NiSi (Pnma), I at a vacancy trap on the Si sublattice by RPBE on rescaled r²SCAN geometries (remark: not checked against measurements; the lowest interstitial has a host atom off its site, which may take a high barrier to reach; the small cell strains the interstitial, raising its energy) => log₁₀ c$_{v}$ for 50% I trapping at 100 °C (c$_{v}$ in vacancies per host atom) -53.2, log₁₀ c$_{v}$ for 50% I trapping at 400 °C (c$_{v}$ in vacancies per host atom) -29.4, log₁₀ c$_{v}$ for 50% I trapping at 800 °C (c$_{v}$ in vacancies per host atom) -18.4